Simulation summary

[DFT (PBEsol)] tetragonal Cu2LaLuO2Se2 (No. 99): volume per atom = 16.4 A^3/atom